First-principles data

crystal, symmetry, case, functional, remark, result
hexagonal SrNi₂Al₉, P6/mmm, -, DFT (r2SCAN), -, resistivity ρ at 300 K 20.0 μΩ-cm
monoclinic CuNbTe₂, P2₁/m, -, DFT (r2SCAN), -, Δa/a0 in percent at a ΔV/V0 of 1% 0.40; percentage b-axis strain at 1% volumetric strain 0.33; relative change in cell parameter c (%) for a relative volume change of 1% 0.36
rhombohedral GaCr₃VTe₈, R3m, 600 K, r²SCAN+rVV10, "metallic, and in good metals electrons carry most of the heat; the lattice part leaves out scattering by electrons, so may be too high", κph 0.69 W/(m K); lattice thermal conductivity without isotope scattering 0.69 W/(m K); phonon thermal conductivity for a grain size of 100 nm 0.58 W/(m K); lattice thermal diffusivity 0.45 mm²/s; isochoric volumetric heat capacity 1.53 MJ/(m³ K); heat-capacity-weighted relative anharmonic linewidth (% of phonon frequency) 4.5
rhombohedral HgGa₄As₄Se, R3m, holes, r²SCAN + spin-orbit coupling, "The undoped crystal's own electrons and holes change the coefficient by 10 μV/K or more up to 10¹⁸ per cm³ at 600 K and up to 10¹⁹ at 900 K, and the second set's often at heavier doping and lower temperature too. Those values, of which some even have their sign reversed, hang on the gap, and on giving electrons and holes the same relaxation time. r2SCAN usually makes a gap too narrow. HSE06 gives these bands a gap of 0.90 eV", Seebeck coefficient S at T = 600 K and doping concentration 1e+18 cm⁻³ 481 uV/K; Seebeck coefficient S at T = 600 K and doping concentration 1e+19 cm⁻³ 320 uV/K; Seebeck coefficient S at T = 600 K and doping concentration 1e+20 cm⁻³ 160 uV/K; Seebeck coefficient S at T = 600 K and doping concentration 1e+21 cm⁻³ 65 uV/K
CaCl2-type PtO₂, -, 600 K, DFT (r2SCAN), -, median mean free path (MFP) of heat-conducting phonons 61 nm; median speed of heat-carrying phonons 3.3 km/s; median lifetime of heat-carrying phonons 19 ps
δ-NiIn, Pm-3m, -, DFT (r2SCAN), -, "TCR at room temperature 0.35 % per K; electrical resistivity at 77 K 1.8 μΩ-cm; resistivity of a 8 nm nanowire along the most favorable of the three axes at room temperature 21 μΩ-cm; electronic mean free path λ at room temperature weighted by contribution to the current 13 nm; transport relaxation time τtr (Drude model, 300 K) 12 fs; κel at room temperature from the Wiedemann–Franz relation 84 W/(m K)"
Sr2Mg(BO3)2, C2/m, electrons, HSE06 + spin-orbit coupling, -, maximum S²σ/τ at 600 K for abs(S) ≥ 100 μV/K 8.8 ×10¹⁰ W/(m K² s); maximum S²σ/τ at 900 K for abs(S) ≥ 100 μV/K 22 ×10¹⁰ W/(m K² s)
orthorhombic K₅ThF₉, Cmc2₁, -, DFT (r2SCAN), -, total (electronic + ionic) dielectric constant 8.0
NaCl-type YSe, -, -, DFT (r2SCAN), -, Drude plasma energy 6.5 eV; RMS Fermi speed 0.88 ×10⁶ m/s; ħω_ln 10 meV; α²F(ω)/ω-weighted RMS phonon energy 12 meV; Eliashberg function moment 2∫ω α²F(ω) dω 140 meV²; phonon energy ħω where cumulative λ(ω) reaches λ/2 9.0 meV
rhombohedral CaSn(SO₄)₃, R3c, -, DFT (r2SCAN), -, optical dielectric constant 2.39; ionic dielectric constant 3.59; real part of the refractive index 1.55; linear birefringence 0.000; reflectivity below the band gap 0.046; electronic part of the polarisability (αel) 19.6 Å³ per formula unit
monoclinic BiTa₃O₉, P2₁/m, conduction-band electrons, HSE06 + spin-orbit coupling, -, Seebeck coefficient S at T = 900 K and doping concentration 1e+18 cm⁻³ -813 uV/K; Seebeck coefficient S at T = 900 K and doping concentration 1e+19 cm⁻³ -615 uV/K; Seebeck coefficient S at T = 900 K and doping concentration 1e+20 cm⁻³ -417 uV/K; Seebeck coefficient S at T = 900 K and doping concentration 1e+21 cm⁻³ -218 uV/K
orthorhombic Ru₅Si₃, Pbam, -, DFT (r2SCAN), -, mean on-site interatomic force constant (IFC) for Ru 233 N/m; mean on-site interatomic force constant (IFC) for Si 158 N/m
orthorhombic Sr(VO)₂(PO₄)₂, Fdd2, -, r²SCAN+U, -, "ω_max 1140 cm⁻¹; ωLO,max at Γ 1129 cm⁻¹; phonon band center 475 cm⁻¹; θD (from mean phonon frequency) 910 K; max. phononic bandgap width 172 cm⁻¹; ZPE 88.3 meV per atom"
monoclinic BaSn₂S₃, P2₁/m, holes, r²SCAN + spin-orbit coupling, -, peak thermoelectric power factor per relaxation time at room temperature 4.4 ×10¹⁰ W/(m K² s); peak thermoelectric power factor per relaxation time at 600 K 8.6 ×10¹⁰ W/(m K² s); peak thermoelectric power factor per relaxation time at 900 K 11 ×10¹⁰ W/(m K² s)
tetragonal Ti₂FePtSb₂, I4̄2d, -, DFT (r2SCAN), signs depend on the cell's orientation, linear electro-optic coefficient r63 1.72 pm/V; linear electro-optic coefficient r41 1.12 pm/V
orthorhombic BaSn₂S₅, Pccn, 600 K, r²SCAN+rVV10, -, median mean free path (MFP) of heat-conducting phonons 12 nm; median speed of heat-carrying phonons 2.0 km/s; median lifetime of heat-carrying phonons 5.9 ps